DFT results

Within r²SCAN+U, Co2As2O5 [C2] is found to have a shear modulus of 7 GPa and an elastic modulus (E) of 17 GPa.
Within DFT-r2SCAN, monoclinic BaTh2N3 [C2/m, no. 12] is found to have a shear modulus of 59 GPa and an elastic modulus (E) of 153 GPa.
beta1-Cu3Al [Fm-3m] was studied in DFT-r2SCAN, where its shear modulus equals 43 GPa.
Within DFT-r2SCAN, C15 ZrZn2 [Fd-3m] is found to have a shear modulus of 73 GPa and an elastic modulus (E) of 180 GPa.
orthorhombic Tl3VO4 [Imm2, no. 44] was studied in DFT-r2SCAN, where its shear modulus equals 11 GPa and its elastic modulus (E) equals 30 GPa.
Within r²SCAN+U, monoclinic Ni5SiO7 [C2/m, no. 12] is found to have a shear modulus of 98 GPa and an elastic modulus (E) of 252 GPa.
Within r²SCAN+rVV10, trigonal ScGaTeO6 [P321, no. 150] is found to have a shear modulus of 86 GPa and an elastic modulus (E) of 225 GPa.
Within DFT-r2SCAN, L10 PdZn [P4/mmm] is found to have a shear modulus of 61 GPa and an elastic modulus (E) of 162 GPa.
Within DFT-PBEsol, HfGe2 [P6222] is found to have a shear modulus of 93 GPa and an elastic modulus (E) of 226 GPa.
Within DFT-r2SCAN, triclinic CaHf15O31 [P1, no. 1] is found to have a shear modulus of 92 GPa and an elastic modulus (E) of 239 GPa.
Within DFT-r2SCAN, rhombohedral KHf2V3O12 [R-3c, no. 167] is found to have a shear modulus of 38 GPa and an elastic modulus (E) of 101 GPa.
K2Ba2Te3 [P4/nmm] was studied in r²SCAN+rVV10, where its shear modulus equals 14 GPa and its elastic modulus (E) equals 35 GPa.
Within DFT-r2SCAN, hexagonal SrCoAl4 [P6/mmm, no. 191] is found to have a shear modulus of 49 GPa and an elastic modulus (E) of 116 GPa.
Within DFT-r2SCAN, hexagonal In3Hf6N4 [P-6m2, no. 187] is found to have a shear modulus of 82 GPa and an elastic modulus (E) of 209 GPa.
rhombohedral Ti2MoTe2S4 [R-3m, no. 166] was studied in r²SCAN+rVV10, where its shear modulus equals 29 GPa and its elastic modulus (E) equals 70 GPa.
Within DFT-r2SCAN, monoclinic Nb3Co2Au3 [P2/m, no. 10] is found to have a shear modulus of 40 GPa and an elastic modulus (E) of 111 GPa.
kravtsovite (PdAg2S) was studied in DFT-r2SCAN, where its shear modulus equals 15 GPa and its elastic modulus (E) equals 43 GPa.
Within r²SCAN+rVV10, orthorhombic ordered BeSn0.5Ge0.5P2 [P2221, no. 17] is found to have a shear modulus of 62 GPa and an elastic modulus (E) of 149 GPa.
Within DFT-r2SCAN, α-CdP2 is found to have a shear modulus of 30 GPa and an elastic modulus (E) of 78 GPa.
Within r²SCAN+rVV10, CoSiN2 [I-42d] is found to have a shear modulus of 115 GPa and an elastic modulus (E) of 293 GPa.
ScHfCuAl3 [P-3m1] was studied in DFT-r2SCAN, where its shear modulus equals 90 GPa and its elastic modulus (E) equals 213 GPa.
Within r²SCAN+rVV10, rhombohedral RbBa6SrBi3Te3 [R3, no. 146] is found to have a shear modulus of 16 GPa and an elastic modulus (E) of 39 GPa.
Within r²SCAN+rVV10, La3CuSnSe7 [P63] is found to have a shear modulus of 27 GPa and an elastic modulus (E) of 70 GPa.
Li3Cu3MgTe4 [R3m] was studied in r²SCAN+rVV10, where its shear modulus equals 31 GPa and its elastic modulus (E) equals 78 GPa.